DFT results

Compound & Space group & Functional & Calculated least direct gap [eV] \\
\hline
As3 Ir1 & #204 & AM05 & 0.19 \\